Simulation summary

Task: estimate the r2SCAN result for a neutral Co vacancy (next to 8 Co and 4 Zn) in Co3Zn in P4/mmm (32-atom cell).
Answer: density of states within about 0.4 eV of the Fermi level 0.608 states/eV per atom, spin polarisation near the Fermi level -55.29 %, net spin moment of the cell 40.07 μB and largest spin moment on one atom 1.959 μB

Task: estimate the HSE06 result for a neutral Ba vacancy in BaCaIr2N2 in P-4m2 (24-atom cell) (remark: doubtful).
Answer: density of states within about 0.4 eV of the Fermi level 0.306 states/eV per atom

Task: estimate the HISS result for the neutral In vacancy (next to 4 In and 8 Ir) in In3Ir5 in Cmmm (32-atom cell).
Answer: density of states within about 0.4 eV of the Fermi level 0.487 states/eV per atom

Q: What does r2SCAN give for BIn2NP2 in P3m1?
A: The density of states within about 0.4 eV of the Fermi level is 0.078 states/eV per atom.

Q: What does optB88-vdW give for a neutral O interstitial in La2Rh3AuGa4 in P-4m2 (30-atom cell)?
A: The density of states within about 0.4 eV of the Fermi level is 0.641 states/eV per atom.

Q: What does HISS give for Y3Al4Ge2 in P31m?
A: The density of states within about 0.4 eV of the Fermi level is 0.319 states/eV per atom.

Task: estimate the HSEsol result for neutral antisite Y on the In sublattice in In3Pd2Y3 in P31m (24-atom cell).
Answer: density of states within about 0.4 eV of the Fermi level 0.474 states/eV per atom

Task: estimate the HSE06 result for an In-for-Ag substitution in AgPPd5 in P4/mmm (1 in 4).
Answer: density of states within about 0.4 eV of the Fermi level 0.312 states/eV per atom

Q: What does optB88-vdW give for the neutral Ga vacancy (5-fold site) in Ga2IrLaPd in P4/nmm (30-atom cell)?
A: The density of states within about 0.4 eV of the Fermi level is 0.626 states/eV per atom.

Q: What does r²SCAN-L give for a Rh-for-Pt substitution in L10 CoPt in P4/mmm (1 in 16)?
A: The density of states within about 0.4 eV of the Fermi level is 1.024 states/eV per atom, the spin polarisation near the Fermi level is -56.89 %, the net spin moment of the cell is 36.56 μB and the largest spin moment on one atom is 1.927 μB.

Task: estimate the r2SCAN result for a vanadium-for-Mo substitution in CrMoNbTa in F-43m (1 in 8).
Answer: density of states within about 0.4 eV of the Fermi level 0.971 states/eV per atom

Task: estimate the PBEsol result for GePd2 in P31m.
Answer: density of states within about 0.4 eV of the Fermi level 0.257 states/eV per atom

Task: estimate the r2SCAN result for Hf2InN6Sc3 in Pm.
Answer: density of states within about 0.4 eV of the Fermi level 0.182 states/eV per atom

Q: What does HSE06 give for the neutral Zr vacancy in Rh6VZr in P4/mmm (32-atom cell)?
A: The density of states within about 0.4 eV of the Fermi level is 0.624 states/eV per atom.

Q: What does HSE06 give for neutral antisite In on the Ca sublattice in CaIn2Pd4Sr in P-6m2 (32-atom cell)?
A: The density of states within about 0.4 eV of the Fermi level is 0.385 states/eV per atom.

Task: estimate the HSE06 result for the neutral N vacancy in AuMg3N in Pm-3m (40-atom cell) (remark: doubtful).
Answer: density of states within about 0.4 eV of the Fermi level 0.282 states/eV per atom